Computed values

Compound; Space group; System; Method; net magnetic moment μ [Bohr magnetons per atom]
NiCo3Ru4; P4/mmm, No. 123; on the lattice of Fe4Co3Ni; DFT-PBE; 0.61
NbVS2Se2; P3m1, No. 156; on the lattice of MoNbS2Se2; r2SCAN+D3(BJ)-ATM; 0.15